Simulation summary

Ta$_2$NbW$_3$ (Cmmm) by DFT (r2SCAN) => energy of formation -0.08 eV/atom
Al$_5$AsTe$_4$ (Immm) by DFT (r2SCAN) => energy of formation -0.23 eV/atom
ordered InCuHfSe$_{2.5}$S$_{0.5}$ (Pm) by PET-OMat-S (machine-learned potential) => energy of formation -0.83 eV/atom
Y$_2$Sc$_4$AsS$_5$ (P1) by hybrid DFT (HSE06) => energy of formation -2.01 eV/atom
Sc4HfAl2 (R-3m) by MS0 (remark: doubtful: it includes the strain energy of another functional's geometry) => energy of formation -0.21 eV/atom
Cu$_6$InSn (P$\bar{6}$m2) by hybrid DFT (HSE06) (remark: doubtful: it includes the strain energy of another functional's geometry) => energy of formation -0.04 eV/atom
Fe5Co3PtNi (P4mm) by DFT (r2SCAN) => energy of formation -0.19 eV/atom
Sr$_4$CaZn (P4/mmm) by hybrid DFT (HSE06) (remark: doubtful: it includes the strain energy of another functional's geometry) => energy of formation -0.02 eV/atom
U$_4$Ir$_4$GaSn (P4/m) by MS0 (remark: doubtful: it includes the strain energy of another functional's geometry) => energy of formation -0.37 eV/atom
MgNi$_4$P$_2$ (R$\bar{3}$m) by SOGGA (remark: doubtful: it includes the strain energy of another functional's geometry) => energy of formation -0.52 eV/atom
V$_5$Mn$_6$Ge (Cmmm) by DFT (r2SCAN) (remark: doubtful) => energy of formation -0.27 eV/atom
TaNb$_2$Ge$_2$ (P4/mbm) by rev-vdW-DF2 (remark: doubtful: it includes the strain energy of another functional's geometry) => energy of formation -0.31 eV/atom
CuGaAl (P4/nmm) by DFT (LDA) (remark: doubtful: it includes the strain energy of another functional's geometry) => energy of formation -0.16 eV/atom
CsRbTlSb (Imm2) by DFT (r2SCAN) => energy of formation -0.45 eV/atom
ordered TaTe$_{1.25}$S$_{0.75}$ (Pm) by PET-OMAD-S (machine-learned potential) (remark: doubtful: it includes the strain energy of another functional's geometry) => energy of formation -0.63 eV/atom
VFeP (Pnma) by MS1 (remark: doubtful: it includes the strain energy of another functional's geometry) => energy of formation -0.73 eV/atom
ZrTiCoNiGe$_2$ (Pm) by hybrid DFT (HSE06) => energy of formation -0.63 eV/atom
Cs2TaBr6 (Fm-3m) by MACE-MPA-0 (machine-learned potential) => energy of formation -1.52 eV/atom
La$_6$As$_2$SbP$_3$ (C2/m) by DFT (r2SCAN) => energy of formation -1.77 eV/atom
ordered PdGeS$_2$Te$_{0.5}$Se$_{0.5}$ (Cm) by vdW-DF-cx => energy of formation -0.39 eV/atom
LiCdInSe$_3$ (Cm) by r2SCAN+SOC (remark: doubtful: it includes the strain energy of another functional's geometry) => energy of formation -0.94 eV/atom
Ag$_2$In$_3$ (P4/mbm) by PET-OMat-S (machine-learned potential) => energy of formation 0.02 eV/atom
Co$_4$Pt$_3$Ni (Immm) by DFT (r2SCAN) => energy of formation -0.12 eV/atom
MgLa$_2$Zn$_4$Si$_3$ (P$\bar{4}$m2) by MACE-MPA-0 (machine-learned potential) => energy of formation -0.42 eV/atom
SrAu3Ga (P4/nmm) by MACE-MPA-0 (machine-learned potential) => energy of formation -0.57 eV/atom
CaRu4Sn6 (I-42m) by rMS-RPBEl (remark: doubtful: it includes the strain energy of another functional's geometry) => energy of formation -0.28 eV/atom
Ru3ZnSi2 (P4/mmm) by hybrid DFT (HSE06) (remark: doubtful: it includes the strain energy of another functional's geometry) => energy of formation -0.64 eV/atom
RuCo2Ni2Al5 (Cm) by DFT (PBEsol) (remark: doubtful: it relaxed to a cell whose proportions differ from the given one's by over 8%) => energy of formation -0.63 eV/atom
MnP-type MoAs (Pnma) by DFT (r2SCAN) => energy of formation -0.27 eV/atom
Mg$_2$LaZn$_2$Sn$_2$ (R$\bar{3}$m) by optPBE-vdW (remark: doubtful: it includes the strain energy of another functional's geometry) => energy of formation -0.30 eV/atom
SbAs$_3$Ag$_4$Se$_8$ (R$\bar{3}$m) by DFT (r2SCAN) => energy of formation -0.11 eV/atom
ZnGeSbP (I2$_1$2$_1$2$_1$) by DFT (r2SCAN) => energy of formation -0.10 eV/atom